{"formula": "SiO2 with a Co3Ti metal gate", "xc": "r²SCAN", "remark": "a learned potential made the glass", "effective work function of the metal on the dielectric [eV]": 4.10, "work function of the separated electrode [eV]": 3.86, "unrelaxed work of separation [J/m²]": 1.98}
{"formula": "ZrO2 with a CoIr metal gate", "xc": "r²SCAN", "remark": "a learned potential made the glass; this method failed a lab check: effective work function on HfO₂", "effective work function of the metal on the dielectric [eV]": 4.71}
{"formula": "ZrO2 with a Hf3Ir metal gate", "xc": "r²SCAN", "remark": "a learned potential made the glass; this method failed a lab check: effective work function on HfO₂", "effective work function of the metal on the dielectric [eV]": 3.65}
{"formula": "Bi on amorphous Al2O3", "xc": "r²SCAN", "remark": "a learned potential made the glass; this method failed a lab check: effective work function on HfO₂", "effective work function of the metal on the dielectric [eV]": 4.32}
{"formula": "HfO2 with a GaTa metal gate", "xc": "r²SCAN", "remark": "a learned potential made the glass; this method failed a lab check: effective work function on HfO₂", "effective work function of the metal on the dielectric [eV]": 3.87}